{"formula": "cubic K2LaIO6", "sg": "Fm-3m", "xc": "r2SCAN", "energy cost of O2 loss [eV per molecule]": 1.94, "mass loss as O2 in the first decomposition step [%]": 10.9}
{"formula": "trigonal TlTe2", "sg": "P-3m1", "xc": "r2SCAN+rVV10", "ΔEf [eV atom⁻¹]": 0.0}
{"formula": "orthorhombic MnPoO3", "sg": "Pnma", "xc": "r2SCAN", "ΔEf [eV atom⁻¹]": -1.4}
{"formula": "YCrN2", "sg": "R-3m", "xc": "r2SCAN+rVV10", "mean atomic volume [A^3/atom]": 11}